## isolated tellurium adatom on an unsupported 2H-MoS2 monolayer
DFT-HSE06 results
remark: a charge is only barely stable
lowest-energy charge state for a mid-gap Fermi level: 0.00 e
most positive stable charge state: 1 e
lowest accessible stable charge state q: 0.00 e

## niobium atom replacing molybdenum in a free-standing 2H-MoSe2 monolayer
dielectric-dependent range-separated hybrid r2SCAN results
remark: a charge is only barely stable
lowest-energy charge state for a mid-gap Fermi level: -1 e
most positive stable charge state: 1 e
lowest accessible stable charge state q: -1 e

## Mo interstitial inside the layer of free-standing monolayer 2H-WSe2
r2SCAN+rVV10 results
lowest-energy charge state for a mid-gap Fermi level: 0.00 e

## Cd_In point defect in suspended monolayer InSe
DFT-HSE06 results
lowest-energy charge state for a mid-gap Fermi level: -1 e
most positive stable charge state: 1 e
lowest accessible stable charge state q: -1 e